{"formula": "MoRu2", "case": "(0001)-oriented film, thickness of about 13 Å, with substitution of the outermost Ru by Fe", "xc": "WC", "computed band gap [eV]": 0.00}